First-principles data

## CdTiAlGa (Pmm2), 2 + 2 superlattice
DFT (r2SCAN) results
average distance from Al to its 12 nearest neighbors: 2.867 Å